First-principles data

DFT-r2SCAN predicts that a (110)-oriented slab of radium (Ra) (approx. thickness 11 Å, Ba instead of the outermost Ra) has a density of states within about 0.2 eV of the Fermi level of 1.042 states/eV per atom.